First-principles data

Formula; Space group; Functional; Remark; Formation energy [eV/atom]
Na2Li2ZrO4; C2/m, No. 12; MACE-MPA-0+D3(BJ) (machine-learned potential); -; -2.5
Pt4GaSn; P4/mmm, No. 123; r²SCAN+SOC; doubtful: it includes the strain energy of another functional's geometry; -0.4
ordered SrMn2Si1.5Ge0.5; Amm2, No. 38; DFT (r2SCAN); -; -0.4
HfNbVMoO6; R3; DFT-PBEsol; doubtful; -2.3
MgGa2GeO6; C2/c; DFT-PBEsol; -; -2.0
Li3Ba2NbN4; C2/c, No. 15; MS0; doubtful: it includes the strain energy of another functional's geometry; -0.9
In10N2As3PSb4; Pm, No. 6; DFT (r2SCAN); doubtful: it includes the strain energy of another functional's geometry; -0.1
In2Se5; I4/m, No. 87; hybrid DFT (HSE06); doubtful: it includes the strain energy of another functional's geometry; -0.4
Po2SO3; Pn-3m, No. 224; DFT (r2SCAN); doubtful; -0.3
CrZrTaC3; Imm2, No. 44; hybrid DFT (HSE06); doubtful: it includes the strain energy of another functional's geometry; -0.5
Ti3Ru4Al; I4/mmm; r²SCAN+D3(BJ)-ATM; -; -0.9
Au2In2SnBi; R3m; hybrid DFT (HSE06); doubtful: it includes the strain energy of another functional's geometry; -0.1
Hf2SnS6; P-31m, No. 162; optB88-vdW; doubtful: it includes the strain energy of another functional's geometry; -1.3
Sc5AuAl4; P4/mmm, No. 123; r²SCAN+SOC; doubtful: it includes the strain energy of another functional's geometry; -0.6
Y4ZnC2Bi; P-6m2, No. 187; optPBE-vdW; doubtful: it includes the strain energy of another functional's geometry; -0.5
Cu2MoCl6; R-3, No. 148; r²SCAN+D3(BJ); -; -0.9